r2SCAN meta-GGA gives a Ga atom (bonded to 4 O; 3.48 Å from the defect) at interstitial H (charge -1; as H on metal; nearest metals Ga at 1.5 Å, Zn at 2.3 Å, Ga at 2.5 Å, Ga at 2.9 Å and Zn at 3.0 Å) in amorphous InGaZnO4 (remark: not checked against measurements; a learned potential made the glass; the structure isn't a minimum in HSE06; usually not the lowest form at this charge; without the cell's charged background, about 0.2 eV higher per unit of positive charge; with the core hole its sign may differ) an initial-state Ga 1s binding-energy shift (relative to its element's mean in the defect-free film) of -0.20 eV and an initial-state Ga 1s binding-energy shift (relative to the same atom without the defect) of -0.14 eV.
r2SCAN meta-GGA gives a Ga atom (bonded to 4 O; 3.71 Å from the defect) at interstitial H (charge +1; as a hydroxyl; nearest metals Ga at 2.4 Å, Ga at 2.5 Å, In at 2.7 Å, Ga at 2.8 Å and Ga at 3.0 Å) in amorphous In-Ga oxide (In:Ga = 1:5) (remark: not checked against measurements; a learned potential made the glass; without the cell's charged background, about 0.2 eV higher per unit of positive charge; with the core hole its sign may differ) an initial-state Ga 1s binding-energy shift (relative to its element's mean in the defect-free film) of 0.15 eV and an initial-state Ga 1s binding-energy shift (relative to the same atom without the defect) of 0.04 eV.
r2SCAN meta-GGA gives a Ga atom (bonded to 5 O; 2.94 Å from the defect) at an O vacancy holding one H (charge -1; as H on metal; the missing O was bonded to 1 In and 2 Ga; nearest metals Ga at 1.9 Å, Ga at 2.0 Å, In at 2.2 Å, In at 3.1 Å and Ga at 3.2 Å) in a-InGaO (In:Ga = 1:1) (remark: not checked against measurements; a learned potential made the glass; it may ionize in a larger cell; metals trap two of the electrons, and in HSE06 such forms are almost never as stable as charge +1; without the cell's charged background, about 0.2 eV higher per unit of positive charge; with the core hole its sign may differ) an initial-state Ga 1s binding-energy shift (relative to its element's mean in the defect-free film) of -0.18 eV and an initial-state Ga 1s binding-energy shift (relative to the same atom without the defect) of -0.06 eV.
r2SCAN meta-GGA predicts that a Ga atom (with a share of the trapped electrons; neighbours O at 1.81, 1.93 and 1.93 Å; nearest metal Ga at 2.52 Å; 1.5 Å from the defect) at an O vacancy (charge 0; the missing O was bonded to 2 Ga and 1 Zn; nearest metals Ga at 1.5 Å, Ga at 1.6 Å, Zn at 2.0 Å, Zn at 2.7 Å and Zn at 3.6 Å) in a-GaZnO (Ga:Zn = 1:2) (remark: not checked against measurements; a learned potential made the glass; with the core hole its sign may differ) has an initial-state Ga 1s binding-energy shift (relative to its element's mean in the defect-free film) of 0.34 eV and an initial-state Ga 1s binding-energy shift (relative to the same atom without the defect) of 0.15 eV.